SevenNet-l3i5+D3(BJ) (machine-learned potential) gives AlNO4 [P3221, trigonal] an arithmetic mean of the Voigt and Reuss shear moduli of 36.67 GPa, a Young's modulus (Voigt–Reuss–Hill average) of 94.36 GPa, an elastic stiffness coefficient c11 of 101.1 GPa, an elastic stiffness coefficient c12 of 49.55 GPa, an elastic stiffness coefficient c13 of 52.00 GPa and an elastic stiffness coefficient c33 of 173.2 GPa.
PBE predicts that HfZr3O8 [Pmm2, orthorhombic] has an arithmetic mean of the Voigt and Reuss shear moduli of 42.99 GPa and a Young's modulus (Voigt–Reuss–Hill average) of 118.8 GPa.
PBEsol predicts that In2GaSb3 [Imm2, orthorhombic] has an arithmetic mean of the Voigt and Reuss shear moduli of 23.44 GPa, a Young's modulus (Voigt–Reuss–Hill average) of 59.98 GPa, a Poisson's ratio νH in the Hill approximation of 0.279, a theoretical Vickers hardness (Hv, empirical model) of 3.540 GPa, a polycrystalline longitudinal sound velocity of 3.677 km/s and a transverse elastic wave velocity in the polycrystal of 2.035 km/s.
PET-OMat-S (machine-learned potential) gives NbW2Mo [Pmmm, orthorhombic] an arithmetic mean of the Voigt and Reuss shear moduli of 102.1 GPa, a Young's modulus (Voigt–Reuss–Hill average) of 270.2 GPa, a Poisson's ratio νH in the Hill approximation of 0.323, a polycrystalline longitudinal sound velocity of 5.283 km/s, a transverse elastic wave velocity in the polycrystal of 2.703 km/s and a θD from elastic constants of 353.9 K.
PET-OMat-S (machine-learned potential) gives PtCu3Al [R3m, rhombohedral] an arithmetic mean of the Voigt and Reuss shear moduli of 57.23 GPa, a Young's modulus (Voigt–Reuss–Hill average) of 152.3 GPa, an elastic stiffness coefficient c11 of 237.1 GPa, an elastic stiffness coefficient c12 of 115.4 GPa, an elastic stiffness coefficient c13 of 95.17 GPa and an elastic stiffness coefficient c33 of 266.5 GPa.
PET-OMat-S (machine-learned potential) gives AlVSe4 [I-4] an arithmetic mean of the Voigt and Reuss shear moduli of 9.97 GPa, a Young's modulus (Voigt–Reuss–Hill average) of 24.20 GPa, an elastic stiffness coefficient c11 of 24.45 GPa, an elastic stiffness coefficient c12 of 2.71 GPa, an elastic stiffness coefficient c13 of 11.21 GPa and an elastic stiffness coefficient c33 of 33.91 GPa.
MACE-MPA-0+D3(BJ) (machine-learned potential) gives HfGeSi4O12 [C2, monoclinic] an arithmetic mean of the Voigt and Reuss shear moduli of 25.40 GPa and a Young's modulus (Voigt–Reuss–Hill average) of 59.41 GPa.
EAM (force field) predicts that FeCoPt [P3m1, trigonal] has an arithmetic mean of the Voigt and Reuss shear moduli of 48.36 GPa, a Young's modulus (Voigt–Reuss–Hill average) of 133.0 GPa, an elastic stiffness coefficient c11 of 282.4 GPa, an elastic stiffness coefficient c12 of 152.1 GPa, an elastic stiffness coefficient c13 of 114.2 GPa and an elastic stiffness coefficient c33 of 269.1 GPa.
SevenNet-0 (machine-learned potential) predicts that BaAl2ZrO6 [P4/mmm] has an arithmetic mean of the Voigt and Reuss shear moduli of 94.95 GPa, a Young's modulus (Voigt–Reuss–Hill average) of 245.9 GPa, an elastic stiffness coefficient c11 of 303.7 GPa, an elastic stiffness coefficient c12 of 179.5 GPa, an elastic stiffness coefficient c13 of 128.6 GPa and an elastic stiffness coefficient c33 of 318.4 GPa.
PET-OMAD-S (machine-learned potential) predicts that chalcopyrite MgSnAs2 has an arithmetic mean of the Voigt and Reuss shear moduli of 20.43 GPa, a Young's modulus (Voigt–Reuss–Hill average) of 53.78 GPa, an elastic stiffness coefficient c11 of 65.90 GPa, an elastic stiffness coefficient c12 of 40.12 GPa, an elastic stiffness coefficient c13 of 40.43 GPa and an elastic stiffness coefficient c33 of 65.82 GPa.
MACE-MPA-0 (machine-learned potential) gives MgAg2SiTe4 [I-4, tetragonal] an arithmetic mean of the Voigt and Reuss shear moduli of 11.82 GPa, a Young's modulus (Voigt–Reuss–Hill average) of 32.03 GPa, an elastic stiffness coefficient c11 of 49.32 GPa, an elastic stiffness coefficient c12 of 29.99 GPa, an elastic stiffness coefficient c13 of 32.20 GPa and an elastic stiffness coefficient c33 of 43.82 GPa.
SevenNet-l3i5 (machine-learned potential) gives Te [Pm-3m] an arithmetic mean of the Voigt and Reuss shear moduli of 7.10 GPa, a Young's modulus (Voigt–Reuss–Hill average) of 20.28 GPa, an elastic stiffness coefficient c11 of 73.74 GPa, an elastic stiffness coefficient c12 of 32.81 GPa, an elastic stiffness coefficient c44 of 2.83 GPa and a Poisson's ratio νH in the Hill approximation of 0.427. Experimentally, Te (P3121) has a Young's modulus of 41.369 GPa. Experimentally, Te (hexagonal, P3121) has a Poisson's ratio of 0.33. Experimentally, Te (trigonal, P3121) has a shear modulus of 16 GPa.
SevenNet-0 (machine-learned potential) gives CdCuW2O8 [P2, monoclinic] an arithmetic mean of the Voigt and Reuss shear moduli of 29.73 GPa, a Young's modulus (Voigt–Reuss–Hill average) of 79.36 GPa, a Poisson's ratio νH in the Hill approximation of 0.335, a polycrystalline longitudinal sound velocity of 4.027 km/s, a transverse elastic wave velocity in the polycrystal of 2.006 km/s and a θD from elastic constants of 288.1 K.
GFN1-xTB (tight binding) gives copper an arithmetic mean of the Voigt and Reuss shear moduli of 20.13 GPa, a Young's modulus (Voigt–Reuss–Hill average) of 55.26 GPa, an elastic stiffness coefficient c11 of 89.14 GPa, an elastic stiffness coefficient c12 of 63.76 GPa and an elastic stiffness coefficient c44 of 27.44 GPa. In experiments on Cu (Fm-3m), the shear modulus is 44 GPa (fcc), the Young's modulus is 125 GPa (annealed), the C11 is 168 GPa (fcc, single crystal), the C12 is 124.9 GPa (0 K, adiabatic) and the C44 is 75.4 GPa (fcc).
PET-OMat-S (machine-learned potential) gives Cu11Ni [P-6m2, hexagonal] an arithmetic mean of the Voigt and Reuss shear moduli of 51.64 GPa, a Young's modulus (Voigt–Reuss–Hill average) of 138.8 GPa, an elastic stiffness coefficient c11 of 225.2 GPa, an elastic stiffness coefficient c12 of 125.9 GPa, an elastic stiffness coefficient c13 of 93.26 GPa and an elastic stiffness coefficient c33 of 257.0 GPa.
LDA predicts that GeO2 [Pa-3] has an arithmetic mean of the Voigt and Reuss shear moduli of 162.0 GPa, a Young's modulus (Voigt–Reuss–Hill average) of 404.0 GPa, an elastic stiffness coefficient c11 of 472.0 GPa, an elastic stiffness coefficient c12 of 163.4 GPa and an elastic stiffness coefficient c44 of 167.3 GPa. In the lab, GeO2 (amorphous) shows a shear modulus of 18 GPa. In the lab, GeO2 (amorphous, vitreous) shows a Young's modulus of 43.3 GPa (298 K).
PET-OMat-S (machine-learned potential) predicts that TiNbMo2O10 [P4mm, tetragonal] has an arithmetic mean of the Voigt and Reuss shear moduli of 36.09 GPa, a Young's modulus (Voigt–Reuss–Hill average) of 90.50 GPa, an elastic stiffness coefficient c11 of 175.8 GPa, an elastic stiffness coefficient c12 of 48.09 GPa, an elastic stiffness coefficient c13 of 40.60 GPa and an elastic stiffness coefficient c33 of 50.28 GPa.
PET-OMat-S (machine-learned potential) gives Pb2Si3 [C2/m] an arithmetic mean of the Voigt and Reuss shear moduli of 24.60 GPa, a Young's modulus (Voigt–Reuss–Hill average) of 63.30 GPa, a Poisson's ratio νH in the Hill approximation of 0.286, a polycrystalline longitudinal sound velocity of 3.709 km/s, a transverse elastic wave velocity in the polycrystal of 2.029 km/s and a θD from elastic constants of 222.6 K.
GFN1-xTB (tight binding) predicts that Ga5P4As [R3m, rhombohedral] has an arithmetic mean of the Voigt and Reuss shear moduli of 37.65 GPa, a Young's modulus (Voigt–Reuss–Hill average) of 94.99 GPa, an elastic stiffness coefficient c11 of 123.1 GPa, an elastic stiffness coefficient c12 of 41.92 GPa, an elastic stiffness coefficient c13 of 34.23 GPa and an elastic stiffness coefficient c33 of 130.2 GPa.
PET-MAD-S 1.6 (machine-learned potential) gives La2Ag4MgTl [P4/mmm, tetragonal] an arithmetic mean of the Voigt and Reuss shear moduli of 6.48 GPa, a Young's modulus (Voigt–Reuss–Hill average) of 18.73 GPa, an elastic stiffness coefficient c11 of 66.27 GPa, an elastic stiffness coefficient c12 of 50.19 GPa, an elastic stiffness coefficient c13 of 52.80 GPa and an elastic stiffness coefficient c33 of 66.31 GPa.
MACE-MPA-0 (machine-learned potential) predicts that TaW5N6 [P3m1] has an arithmetic mean of the Voigt and Reuss shear moduli of 50.17 GPa, a Young's modulus (Voigt–Reuss–Hill average) of 138.0 GPa, an elastic stiffness coefficient c11 of 295.6 GPa, an elastic stiffness coefficient c12 of 191.9 GPa, an elastic stiffness coefficient c13 of 142.0 GPa and an elastic stiffness coefficient c33 of 192.2 GPa.
SevenNet-l3i5+D3(BJ) (machine-learned potential) gives Mg3Cd3S4Se2 [Cm, monoclinic] an arithmetic mean of the Voigt and Reuss shear moduli of 35.00 GPa, a Young's modulus (Voigt–Reuss–Hill average) of 90.70 GPa, a Poisson's ratio νH in the Hill approximation of 0.296, a polycrystalline longitudinal sound velocity of 4.957 km/s, a transverse elastic wave velocity in the polycrystal of 2.670 km/s and a θD from elastic constants of 329.0 K.
PET-OMAD-S (machine-learned potential) predicts that Cd2Bi [P6/mmm, hexagonal] has an arithmetic mean of the Voigt and Reuss shear moduli of 6.31 GPa, a Young's modulus (Voigt–Reuss–Hill average) of 18.24 GPa, an elastic stiffness coefficient c11 of 77.77 GPa, an elastic stiffness coefficient c12 of 64.05 GPa, an elastic stiffness coefficient c13 of 41.41 GPa and an elastic stiffness coefficient c33 of 65.69 GPa.
MACE-MPA-0 (machine-learned potential) gives Al4GeO8 [C2/m, monoclinic] an arithmetic mean of the Voigt and Reuss shear moduli of 95.36 GPa, a Young's modulus (Voigt–Reuss–Hill average) of 240.9 GPa, a Poisson's ratio νH in the Hill approximation of 0.263, a polycrystalline longitudinal sound velocity of 8.764 km/s, a transverse elastic wave velocity in the polycrystal of 4.970 km/s and a θD from elastic constants of 758.4 K.